Crystal & Space group & Method & Result \\
\hline
orthorhombic Sr₂CdS₃ & No. 71 & r2SCAN+D3(BJ) & calculated band gap E_g 2.63 eV \\
orthorhombic TiAuZnAl & No. 47 & PBEsol & K_0 135 GPa \\